[r²SCAN] LuNi₅ (P6/mmm): mass per unit volume = 10.04 g/cc, energy relative to competing phases = -15 meV atom⁻¹, cohesive energy = 4.90 eV per atom, DOS at the Fermi level = 0.72 per eV per atom
[r²SCAN+U] CuMg₇O₈ (P4/mmm): mass per unit volume = 4.03 g/cc, energy relative to competing phases = 25 meV atom⁻¹